{"formula": "F on N's site with added H near the interface of Si3N4 on the polar faces of GaN", "case": "1.2 Å into the GaN from interface 1, the Ga face, (0001), of GaN against Si3N4", "xc": "TASK", "remark": "one site in one model; its depth differs with its charge; the same calculation in HSE06 missed its lab check", "E(+3/+1) − EV, with EV of GaN [eV]": 1.66}
{"formula": "a Ga vacancy near the interface of SiO2 on the polar faces of GaN", "case": "6.0 Å into the GaN from interface 1, the Ga face, (0001), of GaN against SiO2, at a site bonded to 4 N", "xc": "TASK", "remark": "one site in one model; a metastable level in HSE06; the defect moves or rebonds away from this site; not converged with the cell's size; an unsure charge correction; the same calculation in HSE06 missed its lab check", "E(+3/+2) − EV, with EV of GaN [eV]": 0.79}
{"formula": "near-interface V_N–H defect in the Al2O3/GaN(0001) stack", "case": "1.5 Å into the GaN from interface 1, the Ga face, (0001), of GaN against Al2O3", "xc": "HISS", "remark": "one site in one model; one charge is only metastable; includes a wider rearrangement of the stack; its depth differs with its charge; the same calculation in HSE06 missed its lab check", "E(0/-2) − EV, with EV of GaN [eV]": 4.08, "E(-1/-2) − EV, with EV of GaN [eV]": 4.09}
{"formula": "V_Ga near the Al2SiO5/GaN(0001) interface", "case": "6.1 Å into the GaN from interface 1, the Ga face, (0001), of GaN against Al2SiO5, at a site bonded to 4 N", "xc": "TASK", "remark": "one site in one model; a metastable level in HSE06; the defect moves or rebonds away from this site; not converged with the cell's size; the same calculation in HSE06 missed its lab check", "E(+3/0) − EV, with EV of GaN [eV]": 0.39}